{"compound": "Si2N2O", "space_group": "Cmc21", "system": "O on N's site next to a vacancy of Si, charge 0, spin 1/2, about C1 symmetry, nucleus: Si with 1 O at 1.61 Å and 3 N at 1.69 to 1.79 Å, 2.51 Å from the atom with the most spin", "method": "PBEsol on HSE06 geometries", "net spin on the atom (in its Voronoi cell) [electrons]": 0.014}
{"compound": "diamond cubic Si", "system": "Sc substitutional, charge 0, spin 1/2, about Cs symmetry, nucleus: Si with 4 Si at 2.35 to 2.36 Å, 3.39 Å from the atom with the most spin, mean of 3 alike", "method": "r2SCAN on HSE06 geometries", "remark": "sensitive to the k-mesh", "net spin on the atom (in its Voronoi cell) [electrons]": 0.031}
{"compound": "monoclinic HfO2", "system": "S substitutional on O, charge +3, spin 1/2, on the O site with 3 Hf at a mean 2.08 Å, about C1 symmetry, nucleus: Hf with 6 O at 2.01 to 2.29 Å and 1 S at 2.49 Å, 2.49 Å from the atom with the most spin", "method": "PBEsol on HSE06 geometries", "remark": "this charge is never the stable one", "net spin on the atom (in its Voronoi cell) [electrons]": 0.002}
{"compound": "alpha-quartz SiO2", "space_group": "P3221", "system": "defect pair of the O self-interstitial and a Sn substitutional on Si, charge +1, spin 1/2, about C1 symmetry, nucleus: Si with 4 O at 1.59 to 1.62 Å, 5.17 Å from the atom with the most spin", "method": "PBEsol on HSE06 geometries", "net spin on the atom (in its Voronoi cell) [electrons]": 0.000}
{"compound": "4H-SiC", "space_group": "P63mc", "system": "Co interstitial, 4H polytype, charge +1, spin 1, about C3v symmetry, nucleus: Si with 4 C at 1.87 to 1.88 Å, 3.96 Å from the atom with the most spin, mean of 3 alike", "method": "HSE06", "net spin on the atom (in its Voronoi cell) [electrons]": 0.015, "net s spin on the atom (in its PAW sphere) [electrons]": 0.004, "net p spin on the atom (in its PAW sphere) [electrons]": 0.010}
{"compound": "β-Si3N4", "system": "Cr substitutional on Si, charge -1, spin 3/2, about Cs symmetry, nucleus: Si with 4 N at 1.68 to 1.74 Å, 3.1 Å from the atom with the most spin", "method": "r2SCAN on HSE06 geometries", "net spin on the atom (in its Voronoi cell) [electrons]": 0.013}
{"compound": "HfZrO4", "space_group": "Pc", "system": "defect pair of the O self-interstitial and the H interstitial, polar orthorhombic phase, Hf and Zr in alternate (001) planes, charge 0, spin 1/2, about C1 symmetry, nucleus: Hf with 7 O at 2.02 to 2.25 Å, 2.08 Å from the atom with the most spin", "method": "DD-PBE0 on HSE06 geometries", "remark": "this charge is never the stable one", "net spin on the atom (in its Voronoi cell) [electrons]": -0.013}
{"compound": "zinc blende SiGe", "system": "C interstitial, an ordered alloy, charge -1, spin 1/2, about Cs symmetry, nucleus: Ge with 1 C at 1.88 Å and 2 Si at 2.32 Å, with the most spin", "method": "HSE06", "net spin on the atom (in its Voronoi cell) [electrons]": 0.431, "net s spin on the atom (in its PAW sphere) [electrons]": 0.019, "net p spin on the atom (in its PAW sphere) [electrons]": 0.205, "net d spin on the atom (in its PAW sphere) [electrons]": 0.001}